Computed values

Within optB88-vdW//rev-vdW-DF2, O2 adsorbed on Ru/Si-terminated CsCl-type RuSi(110) precovered with 13.4 O per nm² (0.97 nm² cell) (remark: the same calculation in rev-vdW-DF2 missed its lab check on clean surfaces; the surface itself rearranges; the layer rearranges into a higher form than its reference, and a lower one may exist; an adsorbed state may be short-lived; it may split as it lands; the layer has a lower arrangement that the search missed; may include a further rebuilding of the surface) is found to have an adsorption energy (negative if bound) of -2.59 eV.
the gas-phase reaction GeH4 + NH3 → GeH3(NH2) + H2 was studied in transition-state theory on CCSD(T)//PBE0-D3(BJ) (remark: not checked against measurements; the barrier from the reactants' complex may be much higher), where its log10 of the rate per molecule in s⁻¹ under 100 Pa of the co-reactant (200 °C) equals -21.0, its log10 of the rate per molecule in s⁻¹ under 100 Pa of the co-reactant (300 °C) equals -16.6 and its log10 of the rate per molecule in s⁻¹ under 100 Pa of the co-reactant (400 °C) equals -13.5.
Within r²SCAN+rVV10, the reaction SiH3(NiPr2) → SiH3* + NiPr2* (SiH3(NiPr2) = (diisopropylamino)silane) on bare Mo(110) (1.12 nm² cell) is found to have a Si-N distance at the transition state (a bond that the reaction breaks) of 2.53 Å and a lower bound on the transition state's imaginary frequency of 146 cm-1.
adsorbed CH$_{2}$CHCHC on the Al-terminated γ-TiAl(110) surface was studied in RPBE//rev-vdW-DF2 (remark: the same calculation in rev-vdW-DF2 missed its lab check), where its formation energy (against CH4(g) and H2(g)) equals 5.13 eV.
Within r²SCAN+rVV10//rev-vdW-DF2, SiCl$_{2}$N(CH$_{3}$)$_{2}$* → SiClN(CH$_{3}$)$_{2}$* + Cl* on the Si-terminated NbSi$_{2}$(10$\bar{1}$2) surface (remark: not checked against measurements) is found to have a reaction energy (each species adsorbed separately) of -0.34 eV.
Within r²SCAN+rVV10 on rev-vdW-DF2 geometries, an ordered monolayer of the thiol C8H18S (R-SH → RS* + ½ H2, R = octyl) on pristine (0001) facet of Ru (3.97 molecules per nm², 1 per cell) (remark: this kind of calculation missed its lab check; such changes were mostly too negative) is found to have a change in work function on coating of -2.16 eV.
Ca on Al's site in wurtzite AlN (space group P63mc) (net spin 1 μB at charge 0 and 0 μB at charge -1) was studied in HSE06 + one-dimensional multiphonon theory (remark: the carrier changes its orbital on the way; from an extrapolated curve; near or past the s-wave limit, so it only shows fast capture; depends on where the coupling is taken; such values missed their lab check badly, and real capture can be far faster), where its direct multiphonon capture cross-section at 300 K (hole capture at charge -1) equals 3.1e-14 cm², its direct multiphonon capture cross-section at 150 K (hole capture at charge -1) equals 5.7e-14 cm², its direct multiphonon capture cross-section at 450 K (hole capture at charge -1) equals 2.3e-14 cm², its direct multiphonon capture coefficient at 300 K (hole capture at charge -1) equals 2.9e-07 cm³/s and its activation energy of the capture cross-section near 300 K (hole capture at charge -1) equals -0.02 eV.
Within LDA on r²SCAN+rVV10 geometries, a free-standing (110) slab of tetragonal (P42/nmc) Hf$_{0.5}$Zr$_{0.5}$O$_{2}$ with 8 cation layers (indexed on a 3.6 × 3.6 × 5.2 Å cell, Hf and Zr in alternate planes, with 2 H2O taken up on each face per 26 Å² cell) (remark: not checked against measurements) is found to have an energy of the crystal that it was cut from relative to the bulk monoclinic (P21/c) phase of 84.7 meV per cation.
Paired Ir and Si vacancies in iridium monosilicide (space group Pnma) was studied in RPBE + transition-state theory with r²SCAN vibrations (remark: the same calculation in r2SCAN missed its lab check on diffusion in compounds; the perfect crystal would probably distort at 0 K; a lower path may exist; the crystal distorts easily, so it may depend on the cell), where its log10 of the defect's own diffusion coefficient in cm²/s at 300 °C (along b) equals -13.8.
Within r²SCAN+rVV10, a surface F atom (bonded to In; level with the surface's top heavy atom) of fluorinated bixbyite In$_{2}$O$_{3}$(111) surface (10.1 F/nm²) (remark: one of several forms of this termination) is found to have a bond length F-In of 1.96 Å.
the electron-induced dipolar dissociation of gaseous AlH$_{2}$Br into H⁻ and AlHBr⁺ was studied in PBE0-D3(BJ)//ωB97X-D3(BJ) (remark: not checked against measurements), where its thermochemical threshold energy at 0 K equals 10.15 eV.
An H atom (neighbours Zn at 1.62 Å (which has 3 O), Zn at 1.80 Å (3 O), Zn at 2.23 Å (4 O); nearest O at 2.46 and 2.82 Å) at an O vacancy holding one H (charge -1; as H on metal; the missing O was bonded to 1 In and 3 Zn; nearest metals Zn at 1.6 Å, Zn at 1.8 Å, In at 2.0 Å, Zn at 2.1 Å and Zn at 3.5 Å) in amorphous In-Ga-Zn oxide (In:Ga:Zn = 1:1:4) was studied in LAK on r²SCAN geometries (remark: such values missed their lab check, which had only other elements; a learned potential made the glass; it may ionize in a larger cell; metals trap two of the electrons, and in HSE06 such forms are almost never as stable as charge +1), where its quadrupole coupling C_Q of ²H equals 0.056 MHz and its field-gradient asymmetry η equals 0.62.
An In atom (bonded to 5 O; 3.99 Å from the defect) at an O vacancy holding two H (charge 0; as two H on metals; the missing O was bonded to 2 In, 1 Ga and 1 Zn; nearest metals Ga at 2.2 Å, Zn at 2.2 Å, In at 2.2 Å, In at 2.3 Å and In at 3.6 Å) in amorphous In-Ga-Zn oxide (In:Ga:Zn = 10:1:1) was studied in DFT-r2SCAN (remark: not checked against measurements; a learned potential made the glass; with the core hole its sign may differ), where its initial-state In 1s binding-energy shift (relative to its element's mean in the defect-free film) equals 0.28 eV and its initial-state In 1s binding-energy shift (relative to the same atom without the defect) equals -0.04 eV.
Within r²SCAN+rVV10//rev-vdW-DF2, CH$_{3}$C(CH$_{2}$)OH* on Rh(111) (remark: the same calculation in rev-vdW-DF2 missed its lab check; the slab's lower magnetic state isn't used) is found to have an adsorption energy (negative if bound) of -1.64 eV and a formation energy (against CH4(g), H2O(g) and H2(g)) of 2.08 eV.
CCN on Si-terminated TaSi$_{2}$(10$\bar{1}$2) was studied in optB88-vdW//rev-vdW-DF2 (remark: the same calculation in rev-vdW-DF2 missed its lab check; the surface itself rearranges), where its formation energy (against CH4(g), NH3(g) and H2(g)) equals 2.96 eV.
Within r²SCAN+rVV10, a free-standing (101) slab of tetragonal (P42/nmc) HfO$_{2}$ with 5 cation layers (indexed on a 3.6 × 3.6 × 5.2 Å cell, with 2 × (O replaced by 2 F) on each face per 45 Å² cell) (remark: not checked against measurements; it may have no barrier to the lower form; only metastable) is found to have a mean cation Bader charge in cation layer 1 (counted from the surface, mean of both faces) of 2.68 e, a mean cation Bader charge in cation layer 2 (counted from the surface, mean of both faces) of 2.67 e and a mean cation Bader charge in cation layer 3 (counted from the surface, mean of both faces) of 2.67 e.
Within r²SCAN molecular dynamics, the Si primary knock-on atom (PKA) in elemental silicon (space group Fd$\bar{3}$m) (bonded to 4 Si, 144-atom cell at 0 K, kicked about 3° off [211], 22° from pointing at a bonded neighbour, on a line that passes 0.9 Å from the Si atom 2.2 Å ahead) is found to have a farthest excursion of the struck atom (after a recoil of 6.91 eV) of 0.92 Å, a farthest excursion of the struck atom (after a recoil of 8.29 eV) of 1.03 Å, a farthest excursion of the struck atom (after a recoil of 9.95 eV) of 1.19 Å, a farthest excursion of the struck atom (after a recoil of 11.9 eV) of 1.42 Å, a farthest excursion of the struck atom (after a recoil of 14.3 eV) of 2.03 Å and a farthest excursion of the struck atom (after a recoil of 15.7 eV) of 2.76 Å.
an O vacancy in a stack of amorphous Al2O3 between TiN(001) electrodes (5.3 Å from the electrode's outer plane at interface 2, in the amorphous Al2O3, at a site bonded to 3 Al, 8.6×10¹³ per cm²) was studied in LAK (remark: one site in one model; not checked against measurements), where its formation energy at the electrode's Fermi level (against O2 molecules) equals 5.99 eV, its scavenging energy to move this site's O into the electrode (negative if favourable) (on an inner site of the electrode's N, which is pushed towards the interface or into it) equals 6.56 eV, its scavenging energy to move this site's O into the electrode (negative if favourable) (in a vacancy of N that the electrode already has) equals 1.49 eV and its energy to move this site's O to the nearer interface (negative if favourable) equals 1.31 eV.
Within DFT-r2SCAN, S impurity at the coincidence-matched Rh(111)/Ta(110) (bcc) heterointerface (substituting on the most compressed Rh site, one solute atom per 0.75 nm², matched at 6:5 surface cells, rotated by 19.5°, Ta strained by -0.4% and -2.4%) (remark: not checked against measurements; an idealized interface, with no sites tried inside the Ta) is found to have a segregation energy from a substitutional site in bulk Rh (negative if bound) of -0.29 eV.
the first intermediate in the aqueous cleavage of the B-N bond of B(NH2)(OH)-NHB(NH2)2 (a cluster model of boron nitride) by HF with H3O⁺ (3 further explicit waters, etchant at 1 mol/L, its parts already together, associative path; at this point: adduct) was studied in B3LYP-D4/C-PCM, where its B-N distance (bond to the leaving group) equals 1.510 Å, its B-F distance (new bond) equals 1.444 Å and its angle between the new bond and the bond to the leaving group equals 108 degrees.
Within r²SCAN+rVV10 on rescaled PBEsol geometries, Cl atom adsorption on the (111) surface of elemental silver (space group Fm$\bar{3}$m) (unreconstructed, with the B step (close-packed, with a triangular microfacet), on the vicinal (332) surface with terraces 13.2 Å wide, one Cl per 8.6 Å of step, with Cl at the step, in an fcc hollow, bonded to 2 Ag of the step's edge and 1 Ag of the terrace) (remark: not checked against measurements) is found to have an energy relative to its best terrace site of -0.15 eV.
A Zn atom (bonded to 3 O and 1 H; to 4 O without the defect; 1.88 Å from the defect) at an O vacancy holding one H (charge -1; as H on metal; the missing O was bonded to 1 Ga and 3 Zn; nearest metals Ga at 1.8 Å, Zn at 1.9 Å, Zn at 2.2 Å, Zn at 2.6 Å and Zn at 3.3 Å) in a-InGaZnO (In:Ga:Zn = 1:3:6) was studied in LAK on r²SCAN geometries (remark: such values missed their lab check; a learned potential made the glass; metals trap two of the electrons, and in HSE06 such forms are almost never as stable as charge +1; the sign means little, as η is near 1), where its quadrupole coupling C_Q of ⁶⁷Zn equals -22.7 MHz.
Within r²SCAN+rVV10, w-GaN:Sc with Sc at 16.7% of cation sites ((0001) film at 0% biaxial strain, one quasi-random Ga40Sc8N48 cell) is found to have an effective coordination number of Ga of 4.0, a mean bond length of Ga of 1.952 Å, an effective coordination number of Sc of 4.0, a mean bond length of Sc of 2.069 Å, an effective coordination number of N of 3.9 and a mean bond length of N of 1.966 Å.
Within PBEsol ΔSCF on HSE06 geometries, an O atom (bonded to 2 Hf at 1.92 to 1.95 Å with an angle of 159°; 2.7 Å from the defect's centre; 0.7 Å into the monoclinic HfO2 from the interface) at an O vacancy with added 2 H (charge 0; 1.2 Å into the monoclinic HfO2 from the interface) in a stack of monoclinic HfO2(001) on amorphous SiO2 (remark: atoms' shifts narrowly missed their lab check; one small model of the interface) is found to have a core-level O 1s binding-energy shift (relative to the same atom without the defect) of 0.18 eV, an initial-state part of the O 1s shift (relative to the same atom without the defect) of 0.24 eV and a final-state (screening) part of the O 1s shift (relative to the same atom without the defect) of -0.06 eV.